Compound  Symmetry  Theory  Remark  Result
Ta3Ru4  R-3  r²SCAN  -  enthalpy of formation -0.35 eV atom⁻¹
GeSi2Te5  P2_1/c  r²SCAN+rVV10  -  enthalpy of formation -0.06 eV atom⁻¹
TaW2  Fd-3m  r²SCAN  -  cell volume per atom 17.3 Å³ per atom
PrH3 (praseodymium trihydride)  Pmmn  r²SCAN  4f moments left out  net magnetization 0.00 Bohr magnetons per atom
VMoF7  Imma  r²SCAN+U  -  theoretical density 3.33 g/cm3; decomposition energy ΔEd (compound minus competing phases) 38 meV per atom
KAgFeF6  I-4  r²SCAN+U  -  calculated minimum direct band gap 0.93 eV
BaVF4  Cmc2_1  r²SCAN+U  -  shear modulus 26 GPa; elastic modulus 67 GPa
Sc2GeS5  C2/m  a learned potential, harmonic, on a structure that the potential relaxed and DFT didn't  -  lowest zone-center optical phonon frequency (MLIP, imaginary shown as negative) 72 cm⁻¹; highest Γ-point phonon frequency without LO-TO splitting (machine-learning potential) 461 cm⁻¹; phonon ω_min over cell-doubling q (ML potential, < 0 if imaginary) 40 cm⁻¹; largest imaginary phonon frequency from a machine-learning potential (given as negative, 0 if none) 0 cm⁻¹; MLIP maximum phonon frequency 464 cm⁻¹; first moment of the normalised phonon DOS from a machine-learned potential 239 cm⁻¹